[r2SCAN] Sr₂ZnSbO₆ in R-3, no. 148: magnetization = 0.092 T, spin polarization ratio at the Fermi level = -92 %
[r2SCAN] Na₄Cr₃USe₈ in R-3m, no. 166: magnetization = 0.39 T, spin polarization ratio at the Fermi level = 100 %
[r2SCAN+U] Y2NiRhO6 in P21/c: magnetization = 0.10 T, spin polarization ratio at the Fermi level = 100 %
[r2SCAN] Ti5FeCo4 in P4/mmm: magnetization = 0.32 T, spin polarization ratio at the Fermi level = 64 %
[r2SCAN] KAmHP₃O₁₀ in P-1, no. 2: magnetization = 0.32 T
[r2SCAN+rVV10] Rb₃Cr₂NpSe₆ in C2/m, no. 12: magnetization = 0.36 T
[r2SCAN] LiPu2S3 in Immm: magnetization = 0.95 T, spin polarization ratio at the Fermi level = 100 %
[r2SCAN] Na₁₇Ba₁₄CaN₆ in P-1, no. 2: magnetization = 0.010 T, spin polarization ratio at the Fermi level = 1 %
[r2SCAN] Ti₂Nb₂In in C2/m, no. 12: magnetization = 0.27 T, spin polarization ratio at the Fermi level = 32 %
[r2SCAN+rVV10] EuY2Se3 in P-3m1: magnetization = 0.55 T, spin polarization ratio at the Fermi level = 7 %
[r2SCAN] K₂YbMoO₄(PO₄) in Ibca, no. 73: magnetization = 0.058 T
[r2SCAN+U+rVV10] RbTlNiCl₆ in P312, no. 149: magnetization = 0.089 T
[r2SCAN+U] SrCuCr2O8 in P-1: magnetization = 0.078 T
[r2SCAN+rVV10] Cs₄UNp₃Se₈ in R-3m, no. 166: magnetization = 0.32 T, spin polarization ratio at the Fermi level = 100 %
[r2SCAN+rVV10] RbBiCuCl₆ in C2, no. 5: magnetization = 0.042 T
[r2SCAN] KNaAgF₆ in C2, no. 5: magnetization = 0.075 T
[r2SCAN] Y12Co6Pt in Im-3: magnetization = 0.003 T, spin polarization ratio at the Fermi level = 44 %
[r2SCAN] TiTa2Mn3 in P4/mmm: magnetization = 0.075 T, spin polarization ratio at the Fermi level = -52 %
[r2SCAN] LiSr3RhO6 in R-3c: magnetization = 0.16 T, spin polarization ratio at the Fermi level = -100 %
[r2SCAN] La₅Ga₃ in P4/ncc, no. 130: magnetization = 0.051 T, spin polarization ratio at the Fermi level = -17 %
[r2SCAN+U] Ac3PuO7 in Cmcm: magnetization = 0.18 T
[r2SCAN] Cu₁₃Fe₂Ge₂S₁₆ in P-43m, no. 215: magnetization = 0.10 T, spin polarization ratio at the Fermi level = 59 %
[r2SCAN+U+rVV10] CsNa2WBr8 in P-1: magnetization = 0.028 T
[r2SCAN] Mn2CrVSe6 in R3: magnetization = 0.74 T, spin polarization ratio at the Fermi level = 100 %